Computed values

| Crystal | Case | Theory | Remark | Smallest bonded Hf–N distance [Å] | Longest Hf–N bond length [Å] | min. Hf-O bond length (to surface) [Å] | Longest Hf–O bond length to the surface [Å] | Vertical position with respect to the top non-H surface atom prior to adsorption [Å] |
|---|---|---|---|---|---|---|---|---|
| Mo(110), with half a layer of O in threefold hollows (2×1) | Hf atom (in C12H30HfN3; bonded to 3 N, and to 2 O of the surface) of reacted Hf(NEt2)4 (split into C12H30HfN3 (on O) and C4H10N (on Mo)), coverage 0.55 per nm² | r2SCAN+rVV10 | other products may be lower | 2.04 | 2.07 | 2.27 | 2.40 | 2.0 |